Task: estimate the DFT (PBEsol) result for MgMo2O4 in Fd-3m.
Answer: lowest zone-centre optic mode frequency (negative when imaginary) -487.8 cm-1

Task: estimate the HSE06 hybrid DFT result for IrSi2 in P-62m (with the lattice vectors of IrGa2).
Answer: average DOS within approximately ±0.2 eV of the Fermi level 0.495 states/eV per atom

Task: estimate the DFT (PBEsol) result for BaAu2Cu3 in P6/mmm.
Answer: resistivity ρ at 300 K 15.4 μΩ·cm

Q: What does vdW-DF-cx give for Y4HfZrZn6 in C2/m?
A: The mean atomic volume is 20.1 A^3/atom.

Task: estimate the DFT (PBEsol) result for Tl2ZnGeS4 in I-42m (with the lattice vectors of Tl2CdGeS4) (remark: without LO-TO splitting).
Answer: highest optical phonon frequency at Γ 371 cm-1

Task: estimate the HSE06 hybrid DFT result for Ga2Al3Bi5 in I-4m2.
Answer: computed band gap Eg 0.00 eV

Task: estimate the r2SCAN meta-GGA result for Co4RuWSi4 in Cmmm.
Answer: formation energy -0.04 eV/atom

Task: estimate the r2SCAN+SOC result for Y3LiAl3Ge2 in P-62m.
Answer: mean atomic volume 20.0 A^3/atom

Q: What does N12 give for Ga2Al5As4Sb3 in R3m?
A: The B0 is 62 GPa.

In the lab, unstrained YSi2 (phase not stated) shows a band gap of 0 eV (metallic, no gap).
Q: What does optB88-vdW give for tetragonal yttrium disilicide (+3% (110) biaxial strain)?
A: The computed band gap Eg is 0.00 eV.

Task: estimate the DFT (PBEsol) result for PtAu2Zn3 in P4/mmm.
Answer: lowest zone-centre optic mode frequency (negative when imaginary) 49.38 cm-1

Q: What does r2SCAN+SOC give for ZrTi2InC in P4/mmm?
A: The mean atomic volume is 16.5 A^3/atom.